| compound | symmetry | case | functional | remark | result |
|---|---|---|---|---|---|
| low-density a-InGaZnO₄ model with ρ = 4.75 g·cm⁻³ | - | O atom (bonded to 2 In, 1 Ga and 1 Zn; 2.50 Å from the defect) at an O vacancy (charge +2; the missing O was bonded to 1 In, 1 Ga and 2 Zn; nearest metals Zn at 2.0 Å, Ga at 2.1 Å, Zn at 2.1 Å, In at 2.9 Å and Zn at 3.1 Å) | HSE06 on r²SCAN geometries | such values missed their lab check; a learned potential made the glass; the sign means little, as η is near 1 | ¹⁷O C_Q 1.68 MHz |
| gaseous Ga(NCO)2⁺ | - | singlet, cation of: bis(isocyanato)gallium | ωB97X-D3(BJ) | - | stockholder (Hirshfeld) charge on Ga 1.06 e; Hirshfeld charge on each isocyanato ligand -0.03 e |
| Si–N bond-breaking reaction between OH⁻ and a cluster mimicking silicon nitride (Si(NH₂)₂F-NHSiH₃) under aqueous conditions | - | 1 further explicit water, etchant at 1 mol/L, associative path | ωB97M-V/SMD//B3LYP-D4 | this method missed its lab check; the change with temperature is unreliable; with so few waters the separated reactants lie too high, so the etchant seems too reactive; ωB97M-V's Si-N barriers are far below those from measured etch rates | ΔG‡ at 80 °C (maximum rise in G from the reactants or any prior minimum) 46.7 kJ/mol; log10 of the pseudo-first-order Eyring rate constant per bond in s⁻¹ at 80 °C and 1 mol/L etchant 6.0 |
| gas-phase dissociative electron attachment e⁻ + AlMe2Ph → AlMe2⁻ + Ph | - | - | PBE0-D3(BJ)//ωB97X-D3(BJ) | not checked against measurements | thermochemical reaction threshold ΔE(0 K) 3.07 eV |
| amorphous Si3N4 with 4.3 NH2 and 4.3 NH per nm² | - | RuO4 adsorbed on a full inhibitor layer of hexafluoroacetylacetone (enol) (bound by Hhfac + NH2* → C5HO2F6* + NH3; 1.7 per nm²), 1.16 nm² cell, gas at 10 Pa | transition-state theory on rev-vdW-DF2//r²SCAN+rVV10 | not checked against measurements; one patch of a glass that a learned potential made; the slab has a lower form; with estimated vibrations | log₁₀ of the equilibrium fractional surface coverage of the undissociated molecule at 250 °C, reactions excluded -8.8 |
| gaseous MnBr(CO)⁻ | - | anion of: bromo(carbonyl)manganese | ωB97M-V//ωB97X-D3(BJ) | spin-contaminated; the ion may have a lower form | multiplicity of the most stable spin state 4 |
| Cu(C₂H₄)* → Cu* + C₂H₄* on the Cu(111) surface | - | - | rev-vdW-DF2 | this method puts whole depositions too far uphill | ΔE_rxn (species adsorbed separately) 0.57 eV |
| bare Co(0001) slab | - | surface Co atom (bonded to 9 Co, and to 2 F of the adsorbate; 0.2 Å above the adsorbate-free surface's top heavy atom; one of 2 alike) beside the adsorbed product of the step MoF6 → MoF5* + F*, coverage 1.19 × 10¹⁴ cm⁻² | r²SCAN ΔSCF on r²SCAN+rVV10 geometries | its lab check passed, but had no case like this; the product may have lower forms; about the mean of a spin-split line | Co 2p3/2 binding energy shift relative to the substrate peak -0.09 eV; initial-state contribution to the Co 2p3/2 core-level shift relative to the substrate peak -0.18 eV; Co 2p3/2 final-state shift vs. the substrate line 0.09 eV |
| SnO₂ (P42/mnm) doped on the Sn site at an atomic ratio Mo/(Mo+Sn) of 4.17% (1.1×10²¹ cm⁻³) | - | neutral dopants on a regular lattice, r2SCAN cell of the dopant-free crystal, SOC off | TASK on r²SCAN geometries | not checked against measurements; one dopant per cell can't show mixed charge states | host-band free-carrier density normalised to the dopant density 0.00 |
| polar orthorhombic (Pca21) HfO2 with Lu on 6.25% of the cation sites and compensating vacancies on 1.56% of the O sites | - | (001) film at 0% biaxial strain, one quasi-random Hf30Lu2O63 cell, single domain, axis 1 the long one and 3 along the polarization as counted from fluorite | LDA | not checked against measurements | effective thin-film piezoelectric coefficient d33,f (substrate-clamped, along the surface normal) -3.38 pm/V |
| wurtzite GaN | - | vacancy-Mn pair (v_Ga–Mn_Ga), net magnetization 3 μB (q = -2), 4 μB (q = -3) | HSE06 + one-dimensional multiphonon theory | such values missed their lab check badly, and real capture can be far faster | direct multiphonon electron capture cross-section at 300 K, charge state -2 7.3e-19 cm²; direct multiphonon electron capture cross-section at 150 K, charge state -2 1.1e-19 cm²; direct multiphonon electron capture cross-section at 450 K, charge state -2 1.7e-18 cm²; electron trapping coefficient at 300 K via direct multiphonon emission, trap charge state -2 prior to capture 1.9e-11 cm³/s; thermal activation energy of σn near 300 K, electron capture at q = -2 0.06 eV |
| monoclinic (P21/c) ZrO2 with Mg on 3.12% of the cation sites and compensating vacancies on 1.56% of the O sites | - | clamped to the polar phase's (111) plane at +3% biaxial strain, in its own lowest orientation, one quasi-random Zr31MgO63 cell | r²SCAN+rVV10 | - | average QTAIM atomic charge of Mg 1.77 e; average QTAIM atomic charge of Zr 2.68 e; average QTAIM atomic charge of O -1.34 e |
| gas-phase dissociation Ti(NH2)2(NMe2) → Ti(NH2)(NMe2) + NH2 | - | - | B2GP-PLYP-D3(BJ)//ωB97X-D3(BJ) | not checked against measurements; a structure keeps a stray imaginary mode | bond strength (BDE, 0 K) 4.12 eV |
| HfZrO4 | Pc | vacancy of Hf, polar orthorhombic phase, Hf and Zr in alternate (001) planes, charge -1, spin 1/2, about C1 symmetry, nucleus: Zr with 7 O at 2.02 to 2.42 Å, 2.42 Å from the atom with the most spin | HSE06 | the state is in doubt; the isotropic part is numerically unsure by about 3 MHz; the isotropic part lacks core polarization | ⁹¹Zr Fermi contact term A_iso 0.79 MHz |
| the Σ3 (110) twist grain boundary in CsCl-type NiAl | - | - | r2SCAN | - | maximum interstitial hole radius (hole center to nearest nucleus) 1.81 angstrom |
| Ru(0001) (clean surface) | - | reaction Hf(NMe2)4 → C8H23HfN4* + H* (by C-H scission; Hf(NMe2)4 = tetrakis(dimethylamido)hafnium) at a full inhibitor layer of pivalic acid (bound by tBuCOOH → C5H9O2* + ½ H2; 3.8 per nm²), less one molecule per cell,, 1.57 nm² surface unit cell | rev-vdW-DF2//r²SCAN+rVV10 | not checked against measurements; the inhibitors move aside, over an unknown barrier | transition-state energy relative to the separated reactants -0.02 eV; transition-state energy relative to the adsorbed state 0.82 eV; change in transition-state energy due to the inhibitor (inhibited − uninhibited, most favorable site on each) 2.82 eV; reaction energy before product desorption, relative to the separated reactants -0.31 eV |
| the gas-phase dissociation ZnEt2(AsH3) → ZnEt(AsH3) + C2H5 | - | - | ωB97M-V//ωB97X-D3(BJ) | not checked against measurements | bond strength (BDE, 0 K) 2.87 eV |
| WC-type TaN | - | migration of the F_N–v_N pair, path: the lowest for long-range travel within one plane | PBEsol | a doubtful electronic state; not checked against measurements | diffusion barrier 3.21 eV |
| oxygen vacancy near the a-HfO₂/a-In₂O₃ interface | - | a-HfO₂ side of interface 1, d = 5.4 Å | HISS | one site in one model; shallow levels aren't counted; a nearby site is lower; a lower state of another sort isn't counted; a lower structure may be missing | stable charge q between the valence and conduction band edges of a-In₂O₃ 2 e |
| HfO2 | Pca21 | Y on Hf's site, net spin 1 μB at charge 0 and 0 μB at charge -1 | HISS | the same atoms are lower as another defect; such values missed their lab check | full width at half maximum of the emission band at 0 K for electron capture at charge 0 0.55 eV |
| the aqueous equilibrium [Fe(H2O)6]³⁺ + C3H10N2 ⇌ [Fe(C3H11N2)(OH)(H2O)4]³⁺ + H2O | - | ligand, in any protonation state: 1,3-diaminopropane | PBE0-D3(BJ)/SMD//B3LYP-D4 with no outer waters | the same calculation in ωB97M-V/SMD missed its lab check; the method's mean absolute error on like measurements is 8.8 log units | binding constant expressed as log10 K at 25 °C 21.0 |
| rutile TiO₂ codoped with 1 Al_Ti and 1 F_O per 8 f.u. | - | lowest-energy configuration found, (101) film coherently strained to RuO₂, space group P1, ideal rutile axes | r²SCAN+rVV10 | not checked against measurements; for one orientation of the dopants | lattice parameter along the a axis 4.599 angstrom; unit-cell dimension b 4.466 angstrom; c-axis lattice constant 2.953 angstrom; V/f.u. 30.32 Å3; maximum deviation of the cell angles from 90° 0.8 ° |
| SiOCH, modeled as methylated amorphous SiO₂ with 2.8 Si-CH₃ and 1.4 OH per nm² | - | reaction O-H* + SiH3(NSi2H6) → O-SiH3* + disilazane, 1.45 nm² surface unit cell | optB88-vdW//r²SCAN+rVV10 | not checked against measurements; one patch of a glass that a learned potential made; the slab may have a lower form | reaction energy before product desorption, relative to the separated reactants -1.15 eV; reaction energy from the separated reactants to the separated products -0.63 eV; energy cost of desorbing the volatile by-product 0.52 eV |
| gaseous Rh(NMe2)3 | - | name: tris(dimethylamido)rhodium | ωB97X-D3(BJ) | - | zero-point energy correction 6.713 eV |